Calculated properties

We ran r2SCAN on Zr6SeS3 (Amm2) and found that its formation energy per atom is -1.38 eV/atom. When the (100) surface of Ti4FeNi (Cmmm) (8.4 Å film) is calculated with LDA (remark: doubtful: it includes the strain energy of another functional's geometry), the surface energy σ is 2.23 J m⁻². We ran HSE06+D3(BJ) on a neutral missing sulfur atom (Va_S) (site 6 of 6) in VMo3S6Se2 (Cm, monoclinic) (24-site supercell, all Δμ = 0 relative to the elemental phases) (remark: doubtful: it includes the strain energy of another functional's geometry) and found that its E_f is 3.29 eV. When InK3Br4 (I4/mmm, tetragonal) is calculated with r2SCAN, the formation energy per atom is -1.76 eV/atom. When the (010) surface plane of Co3IrRu (Imm2, orthorhombic) (slab thickness = 7.1 Å) is calculated with BEEF-vdW (remark: doubtful: it includes the strain energy of another functional's geometry), the surface energy σ is 2.68 J m⁻². When a sheet of Mo2WNb2S10 (Cm, monoclinic) (2L) is calculated with HSEsol, the theoretical band gap is 0.00 eV. When the (100) surface of Ba2MgBi2 (Cmc21) (7.5 Å film) is calculated with r2SCAN, the ionization energy is 3.40 eV. When the (110) surface of CoPtNi2Al2 (P4mm) (4.0 Å film) is calculated with r2SCAN (remark: doubtful), the E_vac − EF is 4.84 eV. We ran optB88-vdW on a neutral missing iridium atom (VIr) in Cu2NiIrSc4 (R-3m, rhombohedral) (32-atom host supercell) and found that its density of electronic states g(E) within roughly 0.4 eV on either side of the Fermi level is 0.752 states/eV per atom. We ran HSE06 on Na substituting for Zr in AlB2-type ZrB2 (P6/mmm) (5.56% Na) and found that its density of electronic states g(E) within roughly 0.4 eV on either side of the Fermi level is 0.087 states/eV per atom. When Cu4NiCo (P3m1, trigonal) is calculated with PET-OMat-S (machine-learned potential), the bulk elastic modulus is 159 GPa. We ran LDA on a neutral missing aluminum atom (VAl) (site 1 of 4) in Al4CuNi2 (R3m, rhombohedral) (28-site supercell, all Δμ = 0 relative to the elemental phases) (remark: doubtful: it includes the strain energy of another functional's geometry) and found that its E_f is 1.91 eV. We ran HSE06 on the (110) surface plane of AlPd4Sc5 (P4/mmm, tetragonal) (slab thickness = 7.0 Å) and found that its density of electronic states g(E) within roughly 0.2 eV on either side of the Fermi level is 0.529 states/eV per atom. We ran PBEsol on a neutral O interstitial in Pd6Cu2Ge (P-62m) (27-atom cell) and found that its density of electronic states g(E) within roughly 0.4 eV on either side of the Fermi level is 0.646 states/eV per atom. When ZnAuCsTe2 (Cmme, orthorhombic) is calculated with r2SCAN, the lattice parameter a is 6.705 angstrom, the unit-cell edge length b is 14.57 angstrom and the lattice parameter c is 7.192 angstrom. When Ni5PdFe4 (Pmmm, orthorhombic) is calculated with r2SCAN, the density of electronic states g(E) within roughly 0.4 eV on either side of the Fermi level is 0.662 states/eV per atom, the DOS spin polarization near EF is -57.71 % and the maximum spin magnetic moment on a single atom is 3.102 μ_B.